DFT results

Crystal  Symmetry  Method  ΔEf [eV per atom]
hexagonal neodymium ruthenium boride (NdRu3B2)  P6/mmm, hexagonal  DFT-r2SCAN  -0.45